Simulation summary

1. surface-hydroxylated (0001) α-Al2O3 (areal density of bridging OH = 15.3 nm⁻²), C atom (in C10H24N3W; bonded to 3 H and C; one of 6 alike) of the adsorbed product of the step O-H* + W(NtBu)2(NMe2)2 → O-W(NtBu)2(NMe2)* + HNMe2, at a coverage of 0.73/nm²: PBEsol ΔSCF on r2SCAN+rVV10 geometries (remark: its lab check passed, but had no case like this; the product may have lower forms) E_B(C 1s) (adsorbate-free surface E_vac = 0, calibrated to one experimental line) 288.58 eV
2. (Li, P)-codoped AlN in the rocksalt structure (12.5% and 12.5% of cation sites, respectively), zero stress, one Al36Li6P6N48 special quasirandom structure (SQS): LDA (remark: not checked against measurements) a-axis lattice constant 3.995 Å
3. InGaAs2, recoiling Ga atom, CuAu-ordered ZB, knock-on atom with 4 As neighbours, 144-atom box at 0 K, recoil direction [-0.61 -1 0.69], 12° off the nearest bond, undeflected path passing 0.5 Å from the As atom 2.4 Å ahead, single 15.7 eV recoil run: r2SCAN molecular dynamics ΔE_pot at 6.45 fs (relative to the pristine crystal) 1.13 eV, ΔE_pot at 8.22 fs (relative to the pristine crystal) 2.03 eV, ΔE_pot at 11.99 fs (relative to the pristine crystal) 4.99 eV, ΔE_pot at 19.53 fs (relative to the pristine crystal) 8.06 eV, ΔE_pot at 27.42 fs (relative to the pristine crystal) 3.48 eV, ΔE_pot at 38.16 fs (relative to the pristine crystal) 3.33 eV
4. amorphous HfO2 layer between (001)-oriented Ti3AlC electrodes, Al atom (bonded to 1 Cl at 2.24 Å and 8 Ti at 2.66 to 3.20 Å; bonded to the added Cl; 0.3 Å into the electrode from the electrode's outer plane) at Cl on O's site (1.9 Å into the amorphous HfO2 from the electrode's outer plane) in a stack: r2SCAN ΔSCF (remark: atoms' shifts narrowly missed their lab check; one small model of the interface; the stack's own moments are left out) Al 2p BE (vs. E_F, calibrated to one measured line) 72.58 eV
5. short-circuited TiN(111)/AlN(0001)/TiN(111) capacitor with a wurtzite film and Ti-terminated electrodes, 8 cation planes thick, rock-salt TiN strained to fit the film, abrupt single-domain model, with 1/3 N removed for each outermost cation at its top interface, polarized toward the top interface, planes counted from the interface that the polarization points away from: r2SCAN+rVV10 (remark: not checked against measurements) DOS(E_F) of cation plane 1 0.023 per eV per cation, DOS(E_F) of cation plane 2 0.0013 per eV per cation, DOS(E_F) of cation plane 3 0.00021 per eV per cation, DOS(E_F) of cation plane 4 7.2e-05 per eV per cation, DOS(E_F) of cation plane 5 0.00034 per eV per cation, DOS(E_F) of cation plane 6 0.0036 per eV per cation
6. WSe2 (monolayer), one impact of a neutral 35 eV Ar atom, normal incidence, impact line 0.51 Å from a top Se atom and 1.48 Å from a W atom 1.7 Å below the top, slab at 0 K: r2SCAN molecular dynamics (remark: not checked against measurements; a longer run might end differently; one trajectory, not a mean) broken-bond count in the slab among the atoms that remain, after relaxation 0.00, number of bonds newly made in the slab between the atoms left, after relaxation 0.00
7. intermediate 1 in the scission of the Si-O bond of SiO2 (cluster model Si(OH)2F-OSiH3) by the OH⁻ anion in an aqueous medium, 6 further explicit waters, etchant at 1 mol/L, associative path; at this point: adduct: B3LYP-D4/C-PCM silicon–oxygen separation along the bond to the leaving group 1.669 Å
8. decomposition of Si3H8* to SiH3SiH2* + SiH3* on t-WSi2(112) with Si termination and a precoverage of 8.0 Cl/nm², surface cell area 1.24 nm²: optB88-vdW//rev-vdW-DF2 (remark: the same calculation in rev-vdW-DF2 missed its lab check on clean surfaces' barriers; the surface itself rearranges; the layer rearranges into a lower form than its reference; the layer has a lower arrangement that the search missed; counts from the reactant's rearranged layer; the top may be too high, as its layer is in a higher form than the reactant's; may include a further rebuilding of the surface) reaction barrier measured from the adsorbed reactant 2.24 eV
9. SiC (polytype 3C, space group F-43m, dopant Se, Si-site dopant occupancy 3.12%, concentration 1.5×10²¹ cm⁻³), periodic doping, neutral charge state, lattice vectors held at pristine r2SCAN values, -43m symmetry at the dopant, SOC off: TASK on r2SCAN geometries (remark: not checked against measurements; another form is close in energy, and other methods may prefer it; the Fermi level is uncertain) electron Fermi energy referenced to the conduction band edge 0.892 eV
10. ligand-exchange intermediate for WHCl5(g) + BH3(g) → WH2Cl4(g) + BH2Cl(g), S = 0, new bonds formed and old bonds not yet broken: r2SCAN-D4//ωB97X-D3(BJ) (remark: not checked against measurements) enthalpy relative to the separated reactants at 298 K -132.7 kJ/mol
11. gaseous RhHCl2, name: dichlorohydridorhodium: G0W0@ωB97X-D3(BJ)//ωB97X-D3(BJ) (remark: not checked against measurements; a ground state's spin is unsure) ionisation energy of occupied level 19, counted from the highest, degenerate levels grouped 25.2 eV
12. F⁻-induced Ge–O bond scission in the GeO2 model cluster Ge(OH)3-OGe(OH)3 in water, plus 2 explicit H2O, etchant conc. 1 M, proceeding associatively: ωB97M-V/C-PCM//B3LYP-D4 (remark: this method missed its lab check) Gibbs free energy barrier at 25 °C (largest rise from the reactants or any preceding minimum) 58.2 kJ/mol, log10 of the Eyring rate constant per bond (s⁻¹) at 25 °C and 1 M etchant 2.6
13. one Br atom on free-standing graphene with a four-atom hole (one C and its three neighbours) whose 6 rim atoms each carry one H, permeation TS: r2SCAN+rVV10 separation from the middle plane of the host sheet 0.31 Å, partial charge on Br (Bader) -0.12 e, magnetic moment on Br within the projector augmented-wave sphere 0.01 μ_B, nearest-neighbour Br(guest)–C(sheet) separation 1.97 Å, greatest distance by which a membrane atom is displaced 1.14 Å, energy cost of deforming the sheet 2.11 eV
14. the reaction SiF2* → SiF* + F* on Ir(100): r2SCAN+rVV10//rev-vdW-DF2 (remark: the same calculation in rev-vdW-DF2 missed its lab check) reaction barrier measured from the adsorbed reactant 0.89 eV, apparent activation energy relative to the gas-phase reactant -3.11 eV
15. a-In–Ga–Zn–O with cation ratio In:Ga:Zn = 1:2:1, O atom (bonded to 1 Ga and 2 Zn at 1.82 to 1.93 Å) (the higher in coupling of 2 such), sample 6, generated by quenching, no defect introduced: HSE06 on r2SCAN geometries (remark: such values missed their lab check; a learned potential made the glass) ¹⁷O C_Q 5.98 MHz
16. α-cristobalite SiO2(101) with 4.9 single silanols per nm², band of the antisymmetric Si-Cl stretch of Cl bonded to Si (2 modes per cell) at the reacting site after the step O-SiMe3* + SiCl4 → O-SiCl3* + SiMe3Cl (earlier: SiMe3(NMe2) binds at O-H and loses NMe2 as HNMe2), 1.6 nm² cell: PBEsol (remark: such values missed their lab check in r2SCAN+rVV10; the product may have lower forms) harmonic band position averaged over modes with intensities as weights 599 1/cm
17. MgO [Fm-3m], N on O's site next to N on O's site, charge -1, spin 1/2, about D2h symmetry, nucleus: O with 6 Mg at 2.10 to 2.13 Å, 3.01 Å from the atom with the most spin, mean of 2 alike: DD-PBE0 on HSE06 geometries ¹⁷O isotropic hyperfine coupling constant -6.78 MHz, anisotropic ¹⁷O hyperfine coupling constant b (A∥ = a + 2b) -3.19 MHz, ¹⁷O C_Q -0.19 MHz, N↑ − N↓ in the atom's Voronoi cell 0.018 electrons
18. cyclo[C(CH2)CHCCHCH]* → cyclo[C(CH2)CCCHCH]* + H* on the Al-terminated D0_23-ZrAl3(110) surface: harmonic transition-state theory on r2SCAN+rVV10//rev-vdW-DF2 (remark: the same calculation in rev-vdW-DF2 missed its lab check on barriers) log10 of the rate constant of the forward reaction in s⁻¹ at 200 °C 4.9, log10 of the rate constant of the forward reaction in s⁻¹ at 300 °C 6.3, log10 of the rate constant of the forward reaction in s⁻¹ at 400 °C 7.4, base-10 logarithm of the per-site reverse rate constant in s⁻¹ at 300 °C and unit coverages 4.4
19. pristine Al(111), band of the symmetric N-C stretch of CH3 bonded to N (one mode per cell) at the reacting site before the step SiMe3* → SiMe2* + Me* (earlier: SiMe3(NMe2) dissociates at its bond to NMe2), cell area 1.1 nm²: rev-vdW-DF2 (remark: not checked against measurements) infrared band strength per cell for out-of-plane polarisation 18 km/mol
20. bare NiSi (010) substrate (Pnma axes, b < a, c), Nb atom (in Cl3Nb; bonded to 3 Cl, and to 4 Si and 4 Ni of the surface) of reacted NbCl5 (split into Cl3Nb (on Ni and Si), Cl (on Si) and Cl (on Ni and Si)), at a coverage of 0.89/nm²: r2SCAN+rVV10 (remark: the thin slab distorts; the surface is metastable, as it has a lower form; other products may be lower) shortest Nb–Cl bond 2.43 Å, length of the longest niobium–chlorine bond 2.91 Å, length of the shortest bond from niobium to surface silicon 2.49 Å, max. Nb-Si bond length (adsorbate-substrate) 2.86 Å, length of the shortest bond from niobium to surface nickel 2.71 Å, max. Nb-Ni bond length (adsorbate-substrate) 2.90 Å
21. Ru2Al3 [I4/mmm], Ir migration by the vacancy mechanism, on Ru's site, paired with a vacancy of Ru: RPBE on r2SCAN geometries (remark: not checked against measurements; activation energies built on it missed their lab check) activation energy for migration within the (001) plane 3.23 eV, upper-bound activation energy for migration in three dimensions 6.35 eV, highest saddle-point energy for solute jumps, relative to the most stable solute–vacancy pair 3.23 eV
22. bare Rh(111), surface Rh atom (bonded to 9 Rh, and to 2 C of the adsorbate; 0.2 Å above the adsorbate-free surface's top heavy atom) beside intact adsorbed dicobalt hexacarbonyl tert-butylacetylene, coverage 1.01 per nm²: r2SCAN ΔSCF on r2SCAN+rVV10 geometries (remark: its lab check passed, but had no case like this; partly dissociated, with a bond stretched by over 18%; at best metastable, as a reacted form is lower) initial-state Rh 3d5/2 chemical shift referenced to the substrate signal -0.29 eV, final-state contribution to the Rh 3d5/2 core-level shift relative to the substrate peak 0.20 eV
23. gas-phase ion-pair formation e⁻ + Sn(NMe2)3 → Sn(NMe2)2⁻ + NMe2⁺ (rearranged) + e⁻: B2GP-PLYP-D3(BJ)//ωB97X-D3(BJ) (remark: not checked against measurements) thermochemical threshold at 0 K 6.12 eV
24. O_i point defect near the interface of a-SiO2 on a-InGaZnO4, 1.8 Å into the amorphous InGaZnO4 from interface 1, bonded to 1 In + 1 Si + 1 Zn at charge +2, bonded to 1 In + 1 Si + 1 Zn at charge -2: HISS (remark: one site in one model; the defect moves or rebonds away from this site; not converged with the cell's size; the same calculation in HSE06 missed its lab check) +1/0 CTL referenced to the VBM of amorphous InGaZnO4 2.22 eV
25. Si_2O≡Si dangling bond near the interface in Si(001)/SiO2/Al2O3, 0.5 Å into the Si from interface 1, the upper (001) face of Si against SiO2, total charge 0, reaction: Si• + H2 → Si-H + H: HISS (remark: one path at one site in one model; the released atom ends up bonded, not free; the same calculation in HSE06 missed its lab check) forward reaction barrier 0.87 eV, reverse activation energy 0.74 eV, energy change of the reaction (products minus reactants) 0.13 eV
26. wurtzite GaN [P63mc], F on N's site next to Mn on Ga's site, net spin 4 μB at charge 0 and 5 μB at charge -1: DD-r2SCAN (remark: one charge is never the lowest (negative U); may be a broken-symmetry spin state; it has rearranged away from the named sites) mass-weighted displacement ΔQ between charge states 0 and -1 5.21 amu^½ Å, maximum displacement of any atom between the q = 0 and q = -1 geometries 0.56 Å
27. MgF2(110), reaction Mg(OH)* + F* → Mg vacancy + MgF(OH)(g) at a top Mg atom (originally bonded to 5 F), 1.58 nm² cell: rev-vdW-DF2//r2SCAN+rVV10 (remark: not checked against measurements) etch product desorption energy 5.54 eV
28. 4H-SiC [P63mc], Ga on Si's site next to Mg on Si's site, 4H polytype, charge -1, spin 1, on the hexagonal site of Si and the quasi-cubic site of Si, about C1 symmetry: r2SCAN on HSE06 geometries (remark: such values missed their lab check; the ground state is unsure; not corrected for spin contamination; D's sign means little) spin-spin contribution to the zero-field splitting D -1634 MHz, absolute value of the rhombic ZFS parameter E (spin-spin part) 520 MHz
29. Si–O bond cleavage in water of the SiON model cluster Si(NH2)(OH)2–OSiH3 by OH⁻ accompanied by N(CH3)4⁺, extra explicit H2O: 3, etchant: 1 mol/L, preassociated, mechanism: associative, path: alternative to lowest found: LC-ωPBE-D3(BJ)/SMD//B3LYP-D4 (remark: this method missed its lab check) Gibbs free energy barrier at 25 °C (largest rise from the reactants or any preceding minimum) 62.3 kJ/mol
30. polar Pca2₁ ZrO2 with cation-site fractions of 9.38% La and 9.38% V, zero stress, one Zr26La3V3O64 special quasirandom structure (SQS): LDA (remark: not checked against measurements; the polar phase is strongly distorted) a-axis lattice constant 5.294 Å, b-axis length 5.032 Å, c 5.082 Å
31. the reaction CH3CH(CH3)OH* → CH3CH(CH3)O* + H* on Mo(110) precovered with 10.7 O per nm², 1.12 nm² cell: harmonic transition-state theory on optB88-vdW//rev-vdW-DF2 (remark: the same calculation in rev-vdW-DF2 missed its lab check on clean surfaces' barriers; the layer has a lower arrangement that the search missed; may be too fast, as any rise to the separated fragments isn't counted) log10 of the rate constant of the forward reaction in s⁻¹ at 200 °C 6.6, log10 of the rate constant of the forward reaction in s⁻¹ at 300 °C 7.7, log10 of the rate constant of the forward reaction in s⁻¹ at 400 °C 8.5
32. SnS-structured monolayer SnSiSeTe with Si and Te uppermost and Sn and Se lowermost, relaxed from a polar start: PBEsol (remark: not checked against measurements; another form is lower than the polar one) armchair lattice constant 4.224 Å, zigzag lattice parameter a_zz 4.144 Å, thickness between the outermost atomic planes 2.86 Å, polar cation displacement along the armchair direction 0.193 Å, in-plane 2D electric polarization 246 pC/m, V(top vacuum) − V(bottom vacuum) -0.527 V